According to vdW-DF-cx, Ni<sub>4</sub>PdFe [F-43m, no. 216] (remark: doubtful) has a net magnetic moment of 0.86 μB/atom. According to r2SCAN, PtCuF<sub>6</sub> [R-3, no. 148] has a lattice constant a of 4.943 Å, a lattice constant c of 13.75 Å, a density of 6.379 g/cm³ and a mean distance to the nearest neighbour of 1.957 Å. According to mBEEF, ordered ZnGa<sub>0.5</sub>Al<sub>0.5</sub> [C2/m, no. 12] (under 4 GPa pressure) has a density of states within about 0.2 eV of the Fermi level of 0.288 states/eV per atom and a mean Fermi velocity of 14.10 10⁵ m/s. According to r2SCAN, In7PAs6 [R3m] (at 2 GPa) has a change in volume of -3.101 %. According to rVV10, PtZrHfSe<sub>6</sub> [P3m1, no. 156] has a density of states within about 0.2 eV of the Fermi level of 0.098 states/eV per atom, a shear modulus (Hill average) of 24.34 GPa, a Young's modulus (Hill average) of 60.43 GPa, an elastic constant C11 of 118.9 GPa, an elastic constant C12 of 30.19 GPa and an elastic constant C13 of 15.79 GPa. At the MACE-MPA-0 (machine-learned potential) level, SnCu<sub>3</sub> [P6<sub>3</sub>/mmc, no. 194] shows a formation energy of 0.01 eV/atom. Measurements on SnCu3 (ε) find a formation enthalpy of -31 kJ/mol (298 K). At the PBEsol level, Sn<sub>2</sub>Hg<sub>2</sub>As<sub>3</sub>Sb [C2, no. 5] shows a lowest optical phonon at the zone centre (negative if imaginary) of 18.16 cm⁻¹. According to B3LYP, SrZrRhAl [F-43m] has a volume of 20.3 Å³/atom. According to PET-OMAD-S (machine-learned potential), rock-salt CsBr has a volume of 46.4 Å³/atom. According to PBEsol, SnCa<sub>3</sub>Sr<sub>3</sub>S<sub>8</sub> [R-3m, no. 166] has a mean electron effective mass of 0.35 m_e. At the PET-OMAD-S (machine-learned potential) level, Zn<sub>2</sub>CdSe<sub>3</sub> [Imm2, no. 44] (under 1 GPa pressure) shows a volume of 23.7 Å³/atom. At the r2SCAN level, MoPt2-type VPt2 [Immm] (remark: without LO-TO splitting) shows a highest zone-center phonon frequency of 231 cm-1. According to optB86b-vdW, InNiVBr6 [P312] (remark: not the ground state) has a density of states within about 0.2 eV of the Fermi level of 0.709 states/eV per atom, a spin polarisation near the Fermi level of 47.08 % and a largest spin moment on one atom of 2.218 μB. According to HSE06+D3(BJ), BiSbSTe<sub>2</sub> [Cm, no. 8] (-1% [010] uniaxial strain) has a computed smallest direct gap of 0.832 eV. At the optB86b-vdW level, NiLaCa<sub>2</sub>Sr [P4/mmm, no. 123] shows a density of states within about 0.4 eV of the Fermi level of 0.910 states/eV per atom. At the r2SCAN+D3(BJ)-ATM level, AlGaCu<sub>2</sub>OSe<sub>3</sub> [P1, no. 1] (remark: doubtful) shows a hole mass (harmonic mean over directions) of 0.499 m_e. According to PBEsol, TlPbGaF6 [P3] has a hole mass (harmonic mean over directions) of 1.599 m_e, a shear modulus (Hill average) of 10.31 GPa, a Young's modulus (Hill average) of 24.56 GPa, an elastic constant C11 of 42.60 GPa, an elastic constant C12 of 20.28 GPa and an elastic constant C13 of 3.94 GPa. According to PBEsol, BiAg<sub>3</sub> [Pmmn, no. 59] has a density of states within about 0.2 eV of the Fermi level of 0.338 states/eV per atom. At the PET-OMat-S (machine-learned potential) level, Pb<sub>2</sub>ZnCaAs<sub>4</sub> [I-4, no. 82] (remark: without LO-TO splitting) shows a highest zone-center phonon frequency of 225 cm-1. At the PBEsol level, SbSO<sub>3</sub>F [P2<sub>1</sub>/m, no. 11] shows a highest zone-centre vibration of the computed cell of 955.2 cm⁻¹. According to rMS-RPBEl, Al<sub>3</sub>In<sub>3</sub>NP<sub>5</sub> [P3m1, no. 156] ([1-100] axis strained by +1.5%, remaining dimensions unchanged) has an energy relative to the unstrained cell of 1.755 meV/atom and a uniaxial stress, positive in tension of 1.942 GPa. According to PBEsol+DMFT, LaCo2GeP [I4mm] has a largest lasting moment of a d shell in the paramagnet of 0.431 μB, a largest instantaneous moment of a d shell of 1.432 μB and a mass enhancement of the quasiparticles of 1.762. According to PBEsol, ordered MgZr<sub>0.5</sub>Ti<sub>0.5</sub> [P4mm, no. 99] has a density of states within about 0.2 eV of the Fermi level of 0.649 states/eV per atom, a mean Fermi velocity of 3.432 10⁵ m/s, a Drude plasma energy (mean over directions) of 3.740 eV, a Drude plasma energy (in the basal plane) of 4.102 eV, a Drude plasma energy (along c) of 2.883 eV and a resistivity times mean free path, ρλ (mean over directions) of 16.93 10⁻¹⁶ Ω m². At the r2SCAN level, SiGe [Pnnm] shows a volume of 21.3 Å³/atom.